DFT results

[DFT-HSE06] Cd₂Sn₂As₃P in C2, no. 5: calculated smallest direct band-gap energy Eg,dir = 0.50 eV
[r²SCAN, static, by perturbation theory] Ag₂MgSiTe₄ in I-42m, no. 121: static SHG d_max (parallel polarizations) = 94.82 pm/V, powder average of the second-order non-linear coefficient d at zero frequency = 69.398 pm/V
[DFT-r2SCAN] BaSrLuBiO₆ in F-43m, no. 216: mass density = 7.69 g/cm3, energy relative to competing phases = 43 meV/atom, E_coh = 5.38 eV/atom
[phonons at Γ and the response to a field (r²SCAN)] BaLu₂O₄ in Pnma, no. 62: ε_static as supplied to AMSET = 17.4, ħω_po = 63 meV
[r²SCAN+rVV10] Ga₂TeS₂ in I4₁md, no. 109: maximum electromechanical coupling coefficient k_t² = 0.3 %, maximum longitudinal piezoelectric strain coefficient = 2.63 pC/N, e33,max = 0.10 C m⁻², max. clamped-film piezoelectric constant e31,f = 0.13 C m⁻², highest longitudinal piezoelectric g constant = 39.9 mV m/N, maximum energy harvesting figure of merit e31,f²/ε = 0.3 GPa
[r²SCAN+U with independent particles and r²SCAN+U's gap, where absorption reaches 1 per μm] Fe9O10 in P-1 (remark: by direct transitions alone, 0.13 eV above the indirect gap): optical absorption edge taken at α = 1 μm⁻¹ = 1.30 eV
[DFT-HSE06] GeSe in R3m: calculated energy gap = 0.6 eV; vs lab value: GeSe (orthorhombic, Pnma): band gap 1.16 eV
[a learned potential, harmonic, on a structure that the potential relaxed and DFT didn't] nickeline (NiAs) in P63/mmc, element: Ni: minimum optical mode frequency at Γ from a machine-learning force field (MLFF, imaginary modes negative) = 135 1/cm, highest Γ-point phonon frequency without LO-TO splitting (machine-learning potential) = 296 1/cm, lowest phonon frequency at cell-doubling wavevectors from a machine-learning potential (negative if imaginary) = 61 1/cm, wavenumber of the largest imaginary mode from a machine-learned force field (written as negative, 0 if absent) = 0 1/cm, highest phonon wavenumber calculated with a machine-learning force field = 317 1/cm, first moment of the normalised phonon DOS from a machine-learned potential = 175 1/cm
[DFT-HSE06] Cu₂CdSnTe₂S₂ in Fmm2, no. 42: lattice thermal conductivity along the a axis at 300 K from the Boltzmann transport equation with HSE06 = 3.71 W m-1 K-1, lattice thermal conductivity κb at 300 K from HSE06 BTE calculations = 3.37 W m-1 K-1, c-axis lattice thermal conductivity at 300 K from the Boltzmann transport equation with HSE06 = 2.80 W m-1 K-1, phonon mean free path at 50% cumulative lattice thermal conductivity at 300 K (BTE, HSE06) = 118.2 nm, HSE06-BTE average κ_lat at 300 K with no isotope scattering = 3.32 W m-1 K-1, Γ_4ph/Γ_total of heat-carrying modes (300 K, BTE, HSE06) = 15.6 %
[DFT-r2SCAN] (100)-oriented Mg₂CdSe₃ surface in Cmc2₁, no. 36: surface energy σ = 0.4 J m-2
[perturbation theory (r²SCAN)] RhSbSe in P213: electronic relative permittivity εel provided to AMSET = 19.7
[DFT-r2SCAN] (321)-oriented A15 Mo₃Al surface: surface energy σ = 3.2 J m-2
[DFT-r2SCAN] Li₄SrCa₂Si₂N₆ in C2/m, no. 12: B0 = 104 GPa
[DFT-r2SCAN] Ti8C2N3 in R-3m: shear modulus = 116 GPa, elastic modulus (E) = 292 GPa
[DFT-r2SCAN] LaCrOS₂ in Pnma, no. 62: shear modulus = 53 GPa, elastic modulus (E) = 134 GPa
[DFT-r2SCAN] La2GaN3 in C2/c: formation enthalpy = -1.3 eV/atom